| formula | space group | functional | E_form [eV per atom] |
|---|---|---|---|
| LiNCO | #63 | HSE06+D3(BJ) | -0.24 |
| Ba2SrCu3O6 | C2/m | DFT (r2SCAN) | -1.83 |